DFT results

| Compound | Space group | Theory | Result |
|---|---|---|---|
| CaGa2Al | Cmcm | r²SCAN | Ga 4s orbital occupancy per atom 1.2; band center ε_4s − EF of occupied Ga states -6.38 eV; Ga 4p orbital occupancy per atom 2.4; band center ε_4p − EF of occupied Ga states -3.18 eV; Al 3p orbital occupancy per atom 2.2; band center ε_3p − EF of occupied Al states -3.65 eV |
| cubic sodium tetrathiophosphate | - | r²SCAN | P 3p orbital occupancy per atom 2.8; S 3p orbital occupancy per atom 4.8; occupied S 3p band center relative to the valence band maximum -2.07 eV |
| Zr4N3 | I4/mmm | r²SCAN | Zr 4d orbital occupancy per atom 2.6; band center ε_4d − EF of occupied Zr states -2.98 eV; N 2p orbital occupancy per atom 4.1; band center ε_2p − EF of occupied N states -4.96 eV |
| CrTiF6 | I4/mmm | r²SCAN+U | Cr 3d orbital occupancy per atom 4.2; occupied Cr 3d band center relative to the valence band maximum -1.98 eV; Ti 3d orbital occupancy per atom 1.7; occupied Ti 3d band center relative to the valence band maximum -7.51 eV; F 2p orbital occupancy per atom 5.6; occupied F 2p band center relative to the valence band maximum -6.47 eV |